formula  system  theory  remark  adsorption energy (negative if bound) [eV]  adsorption energy (against half a free H2 molecule) [eV]
atomic H adsorbed on amorphous SiO2 with 2.1 OSiMe3 and 2.1 OH per nm²  coverage of 0.69 × 10¹⁴ cm⁻²  RPBE-D3//r2SCAN+rVV10  not checked against measurements; one small patch, and a learned potential made the glass; the surface is metastable, as it has a lower form; at best metastable, as a reacted form is lower in r2SCAN+rVV10  -0.05  2.23